Computed values

## β-Si3N4 (P63/m), Fe on Si's site, charge -1, spin 5/2, about Cs symmetry, nucleus: N with 2 Si at 1.68 Å and 1 Fe at 1.90 Å, 1.9 Å from the atom with the most spin
PBEsol on HSE06 geometries results
isotropic part of the nitrogen-14 hyperfine tensor: 4.75 MHz
¹⁴N anisotropic hyperfine constant b (A∥ = a + 2b): -1.02 MHz
e²Qq/h (¹⁴N): -1.04 MHz
net spin within the atom's Voronoi cell: 0.219 electrons

## Si2N2O (Cmc21), vacancy of O next to a vacancy of O, charge +1, spin 1/2, about Cs symmetry, nucleus: N with 3 Si at 1.70 to 1.75 Å, 1.7 Å from the atom with the most spin, mean of 2 alike
HSE results
remark: this charge is never the stable one
isotropic part of the nitrogen-14 hyperfine tensor: 17.3 MHz
¹⁴N anisotropic hyperfine constant b (A∥ = a + 2b): 2.85 MHz
e²Qq/h (¹⁴N): -2.21 MHz
η: 0.28
net spin within the atom's Voronoi cell: 0.056 electrons
s-orbital spin population in the atom's PAW sphere: 0.006 electrons

## aluminium nitride (AlN), interstitial H complexed with a C-on-N substitution, charge +1, spin 1/2, about Cs symmetry, nucleus: N with 4 Al at 1.85 to 1.92 Å, 3.09 Å from the atom with the most spin, mean of 2 alike
PBEsol on HSE06 geometries results
isotropic part of the nitrogen-14 hyperfine tensor: 2.29 MHz
¹⁴N anisotropic hyperfine constant b (A∥ = a + 2b): 2.75 MHz
e²Qq/h (¹⁴N): 0.33 MHz
net spin within the atom's Voronoi cell: 0.052 electrons

## wurtzite GaN (P63mc), interstitial N, charge +1, spin 1, about Cs symmetry, nucleus: N with 1 N at 1.26 Å and 2 Ga at 1.96 Å, part of the defect and with the most spin, mean of 2 alike
DD-PBE0 on HSE06 geometries results
isotropic part of the nitrogen-14 hyperfine tensor: 10.4 MHz
¹⁴N anisotropic hyperfine constant b (A∥ = a + 2b): 12.4 MHz
e²Qq/h (¹⁴N): 0.62 MHz
net spin within the atom's Voronoi cell: 0.795 electrons

## α-quartz SiO2 (P3221), N on O's site next to Sn on Si's site, charge 0, spin 1/2, about C1 symmetry, nucleus: N with 1 Si at 1.71 Å and 1 Sn at 1.99 Å, part of the defect and with the most spin
DD-PBE0 on HSE06 geometries results
isotropic part of the nitrogen-14 hyperfine tensor: 26.2 MHz
¹⁴N anisotropic hyperfine constant b (A∥ = a + 2b): 40.9 MHz
e²Qq/h (¹⁴N): 5.01 MHz
net spin within the atom's Voronoi cell: 0.933 electrons

## elemental silicon (Si), N substitutional complexed with a C substitutional, charge 0, spin 1/2, about C3v symmetry, nucleus: N with 3 Si at 1.83 Å, part of the defect, 3.56 Å from the atom with the most spin
HSE results
remark: sensitive to the k-mesh; rough, as it's sensitive to the k-mesh
isotropic part of the nitrogen-14 hyperfine tensor: 4.30 MHz
¹⁴N anisotropic hyperfine constant b (A∥ = a + 2b): 0.18 MHz

## cubic indium sesquioxide, N-on-O substitution complexed with a Ge-on-In substitution, charge +1, spin 1/2, on the In site with 6 O at a mean 2.18 Å, about C1 symmetry, nucleus: N with 1 Ge at 1.96 Å and 3 In at 2.21 to 2.50 Å, part of the defect and with the most spin
r²SCAN on HSE06 geometries results
remark: this charge is never the stable one; in a test radical the isotropic part was over 25% off the all-electron value
isotropic part of the nitrogen-14 hyperfine tensor: 51.5 MHz
¹⁴N anisotropic hyperfine constant b (A∥ = a + 2b): 36.7 MHz

## BN (F-43m), interstitial B, charge 0, spin 1/2, about C2v symmetry, nucleus: N with 3 B at 1.28 to 1.43 Å, with the most spin
DD-PBE0 on HSE06 geometries results
isotropic part of the nitrogen-14 hyperfine tensor: 18.7 MHz
¹⁴N anisotropic hyperfine constant b (A∥ = a + 2b): 28.5 MHz
e²Qq/h (¹⁴N): -2.57 MHz
net spin within the atom's Voronoi cell: 0.468 electrons

## monoclinic HfO2 (P21/c), N on O's site next to a vacancy of O, charge 0, spin 1/2, on the O site with 4 Hf at a mean 2.20 Å and the O site with 3 Hf at a mean 2.08 Å, about C1 symmetry, nucleus: N with 4 Hf at 2.08 to 2.20 Å, part of the defect, 4.38 Å from the atom with the most spin
DD-PBE0 on HSE06 geometries results
isotropic part of the nitrogen-14 hyperfine tensor: 3.63 MHz
¹⁴N anisotropic hyperfine constant b (A∥ = a + 2b): 1.83 MHz
net spin within the atom's Voronoi cell: 0.060 electrons

## zinc monoxide (ZnO), interstitial N, charge +1, spin 1, about Cs symmetry, nucleus: N with 1 O at 1.25 Å and 2 Zn at 2.07 Å, part of the defect and with the most spin
DD-PBE0 on HSE06 geometries results
isotropic part of the nitrogen-14 hyperfine tensor: 17.8 MHz
¹⁴N anisotropic hyperfine constant b (A∥ = a + 2b): -16.9 MHz
e²Qq/h (¹⁴N): 1.90 MHz
net spin within the atom's Voronoi cell: 1.153 electrons

## β-Ga2O3 (C2/m), N on O's site, charge +2, spin 1/2, on the O site with 3 Ga at a mean 1.91 Å, about C1 symmetry, nucleus: N with 1 O at 1.35 Å and 2 Ga at 1.95 to 2.10 Å, part of the defect and with the most spin
r²SCAN on HSE06 geometries results
remark: in a test radical the isotropic part was over 25% off the all-electron value
isotropic part of the nitrogen-14 hyperfine tensor: 54.7 MHz
¹⁴N anisotropic hyperfine constant b (A∥ = a + 2b): 36.6 MHz